DFT results

AlPt, (110)-oriented slab, approx. thickness 13 Å, Mn instead of the outermost Al
functional: PBEsol
magnetic moment: 0.70 μB per atom